Simulation summary

## WMoSi₄ [P2], biaxial ε∥ = -0.8%, (001) plane
PET-OMAD-S (machine-learned potential) results
energy relative to the unstrained structure: 2.479 meV/atom
avg. in-plane stress (+ = tension): -3.780 GPa

## orthorhombic tridymite (SiO₂) [C222₁], [010] axis strained by +4.5%, remaining dimensions unchanged
CHGNet 0.3.0 (machine-learned potential) results
energy relative to the unstrained structure: 6.154 meV/atom
uniaxial normal stress (compression negative): 2.397 GPa

## In4P2AsSb [P-4m2], -1.5% biaxial strain in the (001) plane
GFN1-xTB (tight binding) results
energy relative to the unstrained structure: 2.391 meV/atom
avg. in-plane stress (+ = tension): -0.889 GPa

## HfPtS₄ [P2/m], biaxial ε∥ = +1.5%, (100) plane
SevenNet-0+D3(BJ) (machine-learned potential) results
energy relative to the unstrained structure: 3.226 meV/atom
avg. in-plane stress (+ = tension): 1.821 GPa

## Cd₇S₅Se₂ [R3m], biaxial ε∥ = -3%, (0001) plane
Stillinger-Weber (force field) results
energy relative to the unstrained structure: 19.82 meV/atom
avg. in-plane stress (+ = tension): -4.261 GPa

## CdMn₂ZnTe₄ [Cm], biaxial ε∥ = -2%, (001) plane
MACE-MPA-0 (machine-learned potential) results
energy relative to the unstrained structure: 3.890 meV/atom
avg. in-plane stress (+ = tension): -0.945 GPa

## α-GeTe [R3m], ε_biax = +2.25% in the (0001) plane, all other strains zero
GGA-PBE results
energy relative to the unstrained structure: 8.822 meV/atom
avg. in-plane stress (+ = tension): 2.126 GPa

## rhombohedral Ba₂BiTaO₆, biaxial ε∥ = -2%, (0001) plane
revTPSS results
energy relative to the unstrained structure: 9.105 meV/atom
avg. in-plane stress (+ = tension): -4.364 GPa

## Sn3GeS2Se6 [P-3m1], +1.6% biaxial strain in the (0001) plane
DFT-LDA results
energy relative to the unstrained structure: 3.896 meV/atom
avg. in-plane stress (+ = tension): 1.668 GPa

## Rb2AgInBr6 [Fm-3m], +1.2% biaxial strain in the (001) plane
PET-OMat-S (machine-learned potential) results
energy relative to the unstrained structure: 1.001 meV/atom
avg. in-plane stress (+ = tension): 0.351 GPa

## SrCaTiO4 [I4mm], -3% biaxial strain in the (001) plane
GGA-PBE results
energy relative to the unstrained structure: 21.29 meV/atom
avg. in-plane stress (+ = tension): -9.025 GPa

## GeSi₂ [I-4m2], [001] axis strained by +2%, remaining dimensions unchanged
Tersoff (force field) results
energy relative to the unstrained structure: 3.610 meV/atom
uniaxial normal stress (compression negative): 2.747 GPa

## AlGa₃O₆ [Cm], uniaxial strain ε = +1% along [001]
PET-MAD-S 1.6 (machine-learned potential) results
energy relative to the unstrained structure: 0.832 meV/atom
uniaxial normal stress (compression negative): 2.665 GPa

## SnGe7Si4 [P3m1], +2% biaxial strain in the (0001) plane
BLYP results
energy relative to the unstrained structure: 8.205 meV/atom
avg. in-plane stress (+ = tension): 2.498 GPa

## 21R-SiC [R3m], +1.5% uniaxial strain along [0001], other dimensions held
Vashishta (force field) results
energy relative to the unstrained structure: 3.030 meV/atom
uniaxial normal stress (compression negative): 6.096 GPa

## GeC, freestanding sheet, uniaxial strain of +1.6% parallel to the shortest primitive vector
PET-MAD-S 1.6 (machine-learned potential) results
energy relative to the unstrained structure: 5.292 meV/atom
σ2D (uniaxial, tensile positive): 2.291 N/m

## V₃Co₂NiSi₃ [P3m1], uniaxial strain ε = +0.8% along [1-100]
MACE-MPA-0 (machine-learned potential) results
energy relative to the unstrained structure: 0.342 meV/atom
uniaxial normal stress (compression negative): 0.999 GPa

## Ga2AlP3 [P3m1], -1% biaxial strain in the (11-20) plane
GGA-PBE results
energy relative to the unstrained structure: 2.393 meV/atom
avg. in-plane stress (+ = tension): -1.763 GPa

## BaSrTi₂O₆ [Imm2], uniaxial strain ε = -1.2% along [100]
PET-MAD-S 1.6 (machine-learned potential) results
energy relative to the unstrained structure: 1.366 meV/atom
uniaxial normal stress (compression negative): -2.957 GPa

## Fe₇Co₄Ni₃ [P4/mmm], uniaxial strain ε = -0.75% along [001]
EAM (force field) results
energy relative to the unstrained structure: 0.102 meV/atom
uniaxial normal stress (compression negative): -0.380 GPa

## Ba₂FeVO₆ [Pmm2], uniaxial strain ε = -0.8% along [100]
MACE-MPA-0 (machine-learned potential) results
remark: doubtful: it relaxed to a cell whose proportions differ from the given one's by over 8%
energy relative to the unstrained structure: 0.392 meV/atom
uniaxial normal stress (compression negative): -1.159 GPa

## NbZr₃N₄ [Cmmm], shear strain of +2.25% between the [001] and [100] directions
PET-OMAD-S (machine-learned potential) results
energy relative to the unstrained structure: 3.993 meV/atom
shear stress component: 4.976 GPa

## FeNiB₂ [Amm2], ε_biax = -1.5% in the (001) plane, all other strains zero
GGA-PBEsol results
remark: doubtful
energy relative to the unstrained structure: 7.676 meV/atom

## ZrTi₄N₅ [R-3m], biaxial ε∥ = -0.8%, (10-10) plane
PET-OMat-S (machine-learned potential) results
energy relative to the unstrained structure: 1.997 meV/atom
avg. in-plane stress (+ = tension): -3.976 GPa

## WMoS₄ [P-3m1], biaxial ε∥ = -3%, (0001) plane
DFT-LDA results
energy relative to the unstrained structure: 32.45 meV/atom
avg. in-plane stress (+ = tension): -10.74 GPa

## Cu2FeSnS4 [Fmm2], +3.38% shear strain between [010] and [100]
MACE-MPA-0 (machine-learned potential) results
energy relative to the unstrained structure: 1.002 meV/atom
shear stress component: 0.472 GPa

## β-Sn3N4 [P63/m], -2% uniaxial strain along [0001]
GGA-PBEsol results
energy relative to the unstrained structure: 4.767 meV/atom
uniaxial normal stress (compression negative): -4.567 GPa

## CdMn₃Te₄ [P-3m1], uniaxial strain ε = +2% along [11-20]
SevenNet-0 (machine-learned potential) results
remark: not the ground state
energy relative to the unstrained structure: 1.112 meV/atom
uniaxial normal stress (compression negative): 0.745 GPa

## CoNiAl₂ [P4/mmm], ε_biax = +3% in the (001) plane, all other strains zero
GGA-PBEsol results
remark: doubtful
energy relative to the unstrained structure: 20.22 meV/atom

## Pb₃SnS₂Se₂ [Pmmm], [100] axis strained by -3%, remaining dimensions unchanged
PET-OMAD-S (machine-learned potential) results
energy relative to the unstrained structure: 6.687 meV/atom
uniaxial normal stress (compression negative): -2.763 GPa

## WMo₆ [Fmmm], biaxial ε∥ = +0.75%, (001) plane
PET-OMat-S (machine-learned potential) results
energy relative to the unstrained structure: 2.334 meV/atom
avg. in-plane stress (+ = tension): 3.066 GPa

## Nb2AsP [Pc], +1.5% uniaxial strain along [001]
MACE-MPA-0 (machine-learned potential) results
energy relative to the unstrained structure: 2.457 meV/atom
uniaxial normal stress (compression negative): 3.166 GPa